When the (3 0 1) surface of PtErSi (Pnma, No. 62) is calculated with DFT-r2SCAN, the work function Φ is 3.8 eV.